At the PET-MAD-S 1.6 (machine-learned potential) level, Br3Cl2In4Tl (space group C2/m) shows a bulk modulus of 18 GPa.
According to rVV10, In3GaTe2Se2 (space group Cm) has a bulk modulus of 24 GPa.
According to MACE-MPA-0 (machine-learned potential), Ta8Co3C (space group P422) has a bulk modulus of 241 GPa.
At the DFT (PBEsol) level, HfMnSc2 (space group P4/mmm) shows a bulk modulus of 79 GPa.
According to PET-OMAD-S (machine-learned potential), chalcopyrite silver aluminum sulfide (space group I-42d) has a bulk modulus of 71 GPa.
At the PET-OMAD-S (machine-learned potential) level, Mo2RhIr (space group Pmmm) shows a bulk modulus of 276 GPa.
According to SevenNet-l3i5 (machine-learned potential), BiLuO4 (space group C2/c) has a bulk modulus of 114 GPa.
At the PET-MAD-S 1.6 (machine-learned potential) level, MoP4TaW2 (space group Pmm2) shows a bulk modulus of 214 GPa.
According to PET-OMAD-S (machine-learned potential), CuHfSe3Tl (space group Cmcm) has a bulk modulus of 45 GPa.
At the SOGGA level, HgSe2TeZn2 (space group Cm) shows a bulk modulus of 54 GPa.
According to DFT (PBEsol), IrMoNiW (space group Fmmm) has a bulk modulus of 311 GPa.
According to PET-OMat-S (machine-learned potential), Cd2MgSTe2 (space group P3m1) has a bulk modulus of 39 GPa.
According to DFT (PBEsol), AsCsH2 (space group C2) has a bulk modulus of 13 GPa.
According to MACE-MPA-0 (machine-learned potential), BiCaSn2 (space group P4/mmm) has a bulk modulus of 39 GPa.
According to DFT (PBEsol), Au2CaGeSe2Te2 (space group C2) has a bulk modulus of 26 GPa.
At the DFT (PBEsol) level, MgWF6 (space group Fm-3m) shows a bulk modulus of 81 GPa.